Computed values

Formula; Space group; System; Theory; Result
AgGaTe2; R3m; -; DFT (r2SCAN); "lattice constant a 4.477 Å; unit-cell parameter c 21.66 Å"
Sb2Se2Te; R3m; substitutional Be on the Sb site (Be_Sb) (next to 3 Se and 3 Te), 12.5% Be doping; r2SCAN+rVV10; "lattice constant a 4.061 Å; unit-cell parameter c 29.61 Å; mean dopant–neighbour distance over the 6 closest atoms 3.112 Å; per-atom volume change ΔV/V_0 -2.740 %"